Computed values

- Mo₄NbV (P-3m1, #164): PBEsol bulk modulus B_0 251 GPa